{"compound": "Mo₅W", "space_group": "P4/mmm", "system": "in the Ta₅W lattice", "method": "DFT-r2SCAN", "intrinsic resistivity at 300 K [μΩ·cm]": 10.8}